sapphire (alumina), substitutional cobalt on the aluminum site (Co_Al), direction-averaged, at a neutral defect density of 1e20 cm^-3 by PBEsol (partly with r2SCAN force constants) + T-matrix and Boltzmann transport (remark: the same calculation in r2SCAN missed its lab check) -> drop in κ_lat at T = 300 K 7.0 %, Δ(1/κ) at 300 K 2.1 m K/kW
cubic diamond (carbon), yttrium on a lattice site (Y_C), charge state q = 0, spin S = 1/2, defect density 1×10²⁰ cm⁻³ by HSE06 (partly with r2SCAN force constants) + T-matrix and Boltzmann transport (remark: the same calculation in r2SCAN missed its lab check; leaves out scattering by the defect's spin or reorientation; from a small supercell, whose images affect the defect strongly; rough, as an atom is too loosely held to be harmonic) -> drop in κ_lat at T = 300 K 85 %, Δ(1/κ) at 300 K 2.1 m K/kW
bixbyite In2O3 (space group Ia-3), interstitial Mg, charge +2, no free-carrier scattering, 1e20 defects/cm³ by HSE06 (partly with r2SCAN force constants) + T-matrix and Boltzmann transport (remark: the same calculation in r2SCAN missed its lab check on dopants that give free carriers; the defect's scattering is probably a little low) -> drop in κ_lat at T = 300 K 14 %, Δ(1/κ) at 300 K 13 m K/kW
ZnInGaO4 (space group R3m), Y on Zn's site, ordered model, charge +1, no free-carrier scattering, 1e20 defects/cm³, averaged over directions by r2SCAN + T-matrix and Boltzmann transport (remark: this method missed its lab check on dopants that give free carriers; the defect's scattering is probably a little low; the real, disordered material conducts heat much less well; probably a little high, from the phonon mesh) -> drop in κ_lat at T = 300 K 18 %, Δ(1/κ) at 300 K 9.0 m K/kW
wurtzite AlN (space group P63mc), B on Al's site, neutral, 1e20 defects/cm³, averaged over directions by PBEsol (partly with r2SCAN force constants) + T-matrix and Boltzmann transport (remark: the same calculation in r2SCAN missed its lab check) -> drop in κ_lat at T = 300 K 25 %, Δ(1/κ) at 300 K 1.1 m K/kW
diamond cubic Si (space group Fd-3m), Ta on Si's site, charge +1, Ta relaxed off the site, no free-carrier scattering, 1e20 defects/cm³ by HSE06 (partly with r2SCAN force constants) + T-matrix and Boltzmann transport (remark: the same calculation in r2SCAN missed its lab check on dopants that give free carriers; from a small supercell, whose images affect the defect strongly) -> drop in κ_lat at T = 300 K 72 %, Δ(1/κ) at 300 K 15 m K/kW
indium phosphide, substitutional silicon on the phosphorus site (Si_P), defect charge -1, concentration 1e20 cm⁻³, carrier-phonon scattering not included by PBEsol (partly with r2SCAN force constants) + T-matrix and Boltzmann transport (remark: the same calculation in r2SCAN missed its lab check on dopants that give free carriers; the defect's scattering is probably a little low; the change in the bonds probably reaches beyond the atoms calculated) -> drop in κ_lat at T = 300 K 25 %, Δ(1/κ) at 300 K 6.5 m K/kW
β-silicon nitride, substitutional arsenic on the silicon site (As_Si), charge state +1, free-carrier scattering neglected, defect concentration 1 × 10²⁰ cm⁻³, directionally averaged by PBEsol (partly with r2SCAN force constants) + T-matrix and Boltzmann transport (remark: the same calculation in r2SCAN missed its lab check on dopants that give free carriers; the defect's scattering is probably a little low; this method makes the pure crystal's conductivity far too high; a defect's relative effect may be much too large) -> drop in κ_lat at T = 300 K 42 %
diamond-cubic Ge (space group Fd-3m), Ga on Ge's site, charge -1, no free-carrier scattering, 1e20 defects/cm³ by HSE06 (partly with r2SCAN force constants) + T-matrix and Boltzmann transport (remark: the same calculation in r2SCAN missed its lab check on dopants that give free carriers) -> drop in κ_lat at T = 300 K 6.6 %, Δ(1/κ) at 300 K 1.1 m K/kW
4H-SiC (space group P63mc), Au on Si's site, 4H polytype, hexagonal (h) Si site, charge -1, 2 unpaired electrons, no free-carrier scattering, 1e20 defects/cm³, averaged over directions by PBEsol (partly with r2SCAN force constants) + T-matrix and Boltzmann transport (remark: the same calculation in r2SCAN missed its lab check on dopants that give free carriers; the defect's scattering is probably a little low; leaves out scattering by the defect's spin or reorientation; from a small supercell, whose images affect the defect strongly; rough, as its distortion may be an artifact of one k-point; the force constants are rough; sensitive to a small gap between the defect's levels) -> drop in κ_lat at T = 300 K 78 %, Δ(1/κ) at 300 K 8.1 m K/kW
cubic BAs (space group F-43m), C on As's site, charge -1, no free-carrier scattering, 1e20 defects/cm³ by PBEsol (partly with r2SCAN force constants) + T-matrix and Boltzmann transport (remark: the same calculation in r2SCAN missed its lab check on dopants that give free carriers; from a small supercell, whose images affect the defect strongly) -> drop in κ_lat at T = 300 K 83 %, Δ(1/κ) at 300 K 3.9 m K/kW
AlSb (space group F-43m), C on Sb's site, charge -1, no free-carrier scattering, 1e20 defects/cm³ by r2SCAN + T-matrix and Boltzmann transport (remark: this method missed its lab check on dopants that give free carriers; the defect's scattering is probably a little low) -> drop in κ_lat at T = 300 K 61 %, Δ(1/κ) at 300 K 25 m K/kW
rutile tin dioxide (space group P4₂/mnm), substitutional hydrogen on the oxygen site (H_O), charge state +1, free-carrier scattering neglected, defect concentration 1 × 10²⁰ cm⁻³, directionally averaged by r2SCAN + T-matrix and Boltzmann transport (remark: this method missed its lab check on dopants that give free carriers; the defect's scattering is probably a little low; rough, as a distortion around the defect is nearly unstable) -> drop in κ_lat at T = 300 K 34 %, Δ(1/κ) at 300 K 11 m K/kW
magnesium oxide, substitutional gold on the magnesium site (Au_Mg), defect charge -1, concentration 1e20 cm⁻³, carrier-phonon scattering not included by HSE06 (partly with r2SCAN force constants) + T-matrix and Boltzmann transport (remark: the same calculation in r2SCAN missed its lab check on dopants that give free carriers; the defect's scattering is probably a little low; may not be converged in the phonon mesh) -> drop in κ_lat at T = 300 K 32 %, Δ(1/κ) at 300 K 8.4 m K/kW
wurtzite ZnO (space group P6_3mc), boron incorporated on the zinc sublattice, charge state +1, free-carrier scattering neglected, defect concentration 1 × 10²⁰ cm⁻³, directionally averaged by HSE06 (partly with r2SCAN force constants) + T-matrix and Boltzmann transport (remark: the same calculation in r2SCAN missed its lab check on dopants that give free carriers; the defect's scattering is probably a little low) -> drop in κ_lat at T = 300 K 26 %, Δ(1/κ) at 300 K 6.4 m K/kW
gallium arsenide, vacant Ga lattice site, defect charge -3, concentration 1e20 cm⁻³, carrier-phonon scattering not included by PBEsol (partly with r2SCAN force constants) + T-matrix and Boltzmann transport (remark: the same calculation in r2SCAN missed its lab check on dopants that give free carriers; the defect's scattering is probably a little low; the change in the bonds probably reaches beyond the atoms calculated; from a small supercell, whose images affect the defect strongly; a lower structure may have been missed; this charge state may not be the stable one) -> drop in κ_lat at T = 300 K 57 %, Δ(1/κ) at 300 K 36 m K/kW
zinc-blende GeSi (space group F-43m), substitutional zinc on the silicon site (Zn_Si), ordered model, q = -2, n_def = 1×10²⁰ cm⁻³, without phonon-carrier scattering by r2SCAN + T-matrix and Boltzmann transport (remark: this method missed its lab check on dopants that give free carriers; the real, disordered material conducts heat much less well) -> drop in κ_lat at T = 300 K 54 %, Δ(1/κ) at 300 K 9.1 m K/kW
alpha-gallium oxide, vacant Ga lattice site, charge state -3, free-carrier scattering neglected, defect concentration 1 × 10²⁰ cm⁻³, directionally averaged by HSE06 (partly with r2SCAN force constants) + T-matrix and Boltzmann transport (remark: the same calculation in r2SCAN missed its lab check on dopants that give free carriers; the defect's scattering is probably a little low; the change in the bonds probably reaches beyond the atoms calculated; a lower structure may have been missed; this charge state may not be the stable one) -> drop in κ_lat at T = 300 K 20 %, Δ(1/κ) at 300 K 17 m K/kW
m-hafnium oxide, substitutional arsenic on the oxygen site (As_O), threefold-coordinated O site, -1 charge state, off-center As, free-carrier scattering neglected, defect concentration 1×10²⁰ cm⁻³, directionally averaged by r2SCAN + T-matrix and Boltzmann transport (remark: this method missed its lab check on dopants that give free carriers; the defect's scattering is probably a little low; the host's anharmonic force constants fit less well than usual) -> drop in κ_lat at T = 300 K 28 %, Δ(1/κ) at 300 K 30 m K/kW
zinc-blende boron phosphide (space group F-43m), interstitial aluminum (Alᵢ), defect charge +3, concentration 1e20 cm⁻³, carrier-phonon scattering not included by r2SCAN + T-matrix and Boltzmann transport (remark: this method missed its lab check on dopants that give free carriers) -> drop in κ_lat at T = 300 K 49 %, Δ(1/κ) at 300 K 2.0 m K/kW
boron nitride (space group F-43m), substitutional silicon on the boron site (Si_B), defect charge +1, concentration 1e20 cm⁻³, carrier-phonon scattering not included by r2SCAN + T-matrix and Boltzmann transport (remark: this method missed its lab check on dopants that give free carriers; the defect's scattering is probably a little low) -> drop in κ_lat at T = 300 K 38 %, Δ(1/κ) at 300 K 0.75 m K/kW
indium arsenide, substitutional phosphorus on the arsenic site (P_As), neutral defects at 1e20 cm⁻³ by PBEsol (partly with r2SCAN force constants) + T-matrix and Boltzmann transport (remark: the same calculation in r2SCAN missed its lab check; the host's gap nearly or wholly closes in this functional) -> drop in κ_lat at T = 300 K 9.9 %, Δ(1/κ) at 300 K 5.3 m K/kW
zinc-blende GaP (space group F-43m), C on Ga's site, charge -1, C relaxed off the site, no free-carrier scattering, 1e20 defects/cm³ by HSE06 (partly with r2SCAN force constants) + T-matrix and Boltzmann transport (remark: the same calculation in r2SCAN missed its lab check on dopants that give free carriers; the defect's scattering is probably a little low; from a small supercell, whose images affect the defect strongly) -> drop in κ_lat at T = 300 K 63 %, Δ(1/κ) at 300 K 15 m K/kW
aluminum arsenide, substitutional carbon on the aluminum site (C_Al), defect charge +1, concentration 1e20 cm⁻³, carrier-phonon scattering not included by HSE06 (partly with r2SCAN force constants) + T-matrix and Boltzmann transport (remark: the same calculation in r2SCAN missed its lab check on dopants that give free carriers; the defect's scattering is probably a little low) -> drop in κ_lat at T = 300 K 52 %, Δ(1/κ) at 300 K 11 m K/kW